r²SCAN+U+rVV10 predicts that Fe2SbCl8 (C2/m) has an atomic volume of 27 Å³/atom.

r²SCAN+rVV10 gives Y3RhTe (P21/m) an atomic volume of 29 Å³/atom.

r2SCAN meta-GGA gives orthorhombic ZrCu₇Ga₅ (Imm2) an atomic volume of 14 Å³/atom.

r2SCAN meta-GGA predicts that BaPt2SnSb (P21/m) has an atomic volume of 24 Å³/atom.